crystal, space group, theory, result
La₄RhPd, P4/mcc, r²SCAN, Pd 4d PDOS per atom integrated over occupied states 9.2; DOS-weighted average of E − E_F over occupied Pd 4d states -3.34 eV
ReCl5, P21/c, r2SCAN+rVV10, Re 5d PDOS per atom integrated over occupied states 4.9; DOS-weighted average of E − E_F over occupied Re 5d states -4.05 eV; Cl 3p PDOS per atom integrated over occupied states 5.2; DOS-weighted average of E − E_F over occupied Cl 3p states -3.25 eV
C11H8Br3O7Re, P-1, r2SCAN+rVV10, Re 5d PDOS per atom integrated over occupied states 5.6; DOS-weighted average of E − E_VBM over occupied Re 5d states -2.58 eV; H 1s PDOS per atom integrated over occupied states 0.5; DOS-weighted average of E − E_VBM over occupied H 1s states -6.13 eV; C 2p PDOS per atom integrated over occupied states 2.4; DOS-weighted average of E − E_VBM over occupied C 2p states -5.77 eV
C6H8F5NS, P-1, r2SCAN+rVV10, S 3p PDOS per atom integrated over occupied states 1.8; DOS-weighted average of E − E_VBM over occupied S 3p states -6.53 eV; F 2p PDOS per atom integrated over occupied states 5.4; DOS-weighted average of E − E_VBM over occupied F 2p states -3.81 eV